Formula; Theory; Remark; Reaction energy (each species adsorbed separately) [eV]
the reaction RuCl2(CO)* → RuCl(CO)* + Cl* on Ru(0001); r2SCAN+rVV10//rev-vdW-DF2; this method puts whole depositions too far uphill; -0.83